First-principles data

[r2SCAN+rVV10] Ir(111) surface, no adsorbates or surface termination groups, reaction C5H5* → C5H4* + H* (ligand's decomposition on a metal; following CpH → C5H5* + H), periodic surface cell, 1.02 nm²: zero-point correction to the activation barrier = -0.19 eV, zero-point energy correction to the reaction energy = -0.16 eV
[r2SCAN+rVV10] clean Si(001)-2×1, reaction N (adatom) + Si (top layer) → N (top layer) + Si (adatom) (an adatom's exchange into the top layer), 2.36 nm² cell (remark: a bare dimer is flat rather than buckled in some state; its electronic state is in doubt): zero-point correction to the activation barrier = -0.05 eV
[r2SCAN+rVV10] otherwise hydrogen-covered silicon (001)-(2×1) surface with a germanium top layer, reaction SiHCl* → Si* + HCl(g) (elimination from an adsorbed fragment; the group's Cl leaves with one of its own H atoms) bridging the two atoms of one dimer (Ge and Ge), periodic surface cell, 2.36 nm²: zero-point correction to the activation barrier = -0.12 eV, ΔE_ZPE of the reaction, with the products at infinite separation = -0.08 eV
[r2SCAN+rVV10] Si(111), with one H on each top Si atom, etch step (*Si)Si(OH)3 + HF(g) → *SiH + SiF(OH)3(g) (HF breaking the last Si-Si back bond; once the site has reacted with 2 H2O), 1.15 nm² cell: zero-point correction to the activation barrier from the adsorbed state = -0.12 eV, ZPE(TS) − ZPE(separated reactants) = -0.03 eV, zero-point energy contribution to the adsorption energy prior to reaction = 0.1 eV, zero-point energy correction to the reaction energy, from separated reactants to separated products = 0.01 eV
[r2SCAN+rVV10] hydroxylated alpha-Al2O3 (0001) surface with 15.3 bridging OH groups per square nanometre, reaction O-H* + O-WF5* → (O)2WF4* + HF (later ligand exchange; following O-H* + WF6 → O-WF5* + HF; the grafted W is bonded to one O of the surface), periodic surface cell, 1.37 nm²: zero-point correction to the activation barrier = -0.09 eV, ΔE_ZPE of the reaction, with the products at infinite separation = -0.10 eV
[r2SCAN+rVV10] otherwise H-covered diamond(001)-2×1, reaction H(g) + CH3* → CH2* + H2(g) (abstraction by a radical) at a surface C atom, H bonded to a neighbouring C, A = 1.01 nm² per cell: zero-point energy correction to the activation energy from the adsorbed state = -0.08 eV, zero-point correction to E_TS, with the separated reactants as the zero of energy = -0.06 eV, ZPE contribution to the adsorption energy of the precursor state before reaction = 0.03 eV, zero-point energy correction to the reaction energy from the separated reactants to the separated products = -0.12 eV
[r2SCAN+rVV10] Ge(111), with one H on each top Ge atom, etch step (*Ge)3GeF + H2O(g) → (*Ge)2GeF(OH) + *GeH (H2O breaking the Ge-Ge back bond), 1.25 nm² cell: ZPE correction to the activation energy from the adsorbed state = -0.13 eV, ZPE correction to E_TS (referenced to the separated reactants) = -0.07 eV, zero-point contribution to the adsorption energy of the reactant = 0.06 eV, ZPE correction to the reaction energy (separated reactants → product) = 0.00 eV
[r2SCAN+rVV10] non-crystalline InGaZnO4 bearing 6.9 surface OH groups per nm², reaction O-H* + AlMe2(OiPr) → O-AlMe(OiPr)* + CH4 (first ligand exchange), slab area 1.16 nm² per cell (remark: one patch of a glass that a learned potential made; the saddle covers only part of the step): zero-point energy correction to the activation barrier from the adsorbed state = -0.09 eV, ΔZPE‡ relative to the separated reactants = -0.04 eV